Calculated properties

1. (11-20) ScYAsTe surface (#160), 6.0 Å thick: optPBE-vdW work function 3.78 eV
2. Sn6MgBa2 (#164): DFT (PBEsol) bulk modulus 42 GPa